Computed values

According to LDA on r2SCAN+rVV10 geometries, a free-standing (001) film of 6 cation layers cut from polar orthorhombic (Pca21) HfO2 (polar axis c, 1×2 cell, with 2 × (OH⁻ added on the positive face and H⁺ added on the negative face), doped with 2 Sc for Hf and 1 O vacancy per 52 Å² cell, dopants in the outermost cation layer at the polarization's positive face) (remark: the same calculation in r2SCAN+rVV10 missed its lab check) has a segregation energy from the film's middle (negative if favorable) of -0.017 eV per Sc.